CaZn2Sn2 (C2/m) by r2SCAN → interband imaginary permittivity ε″ at 0.5 eV 9.8, interband imaginary permittivity ε″ at 0.75 eV 23, interband imaginary permittivity ε″ at 1 eV 24, interband imaginary permittivity ε″ at 1.25 eV 34, interband imaginary permittivity ε″ at 1.5 eV 43, interband imaginary permittivity ε″ at 2 eV 33
Li₃PaPu₂S₆ (C2/m, monoclinic) by r2SCAN → dNN(Li–S) 2.72 Å, dNN(Pa–S) 2.74 Å, dNN(Pu–S) 2.81 Å